* barium calcium titanium oxide BaCaTi2O6 (No. 146): MACE-MPA-0 (machine-learned potential) B0 117 GPa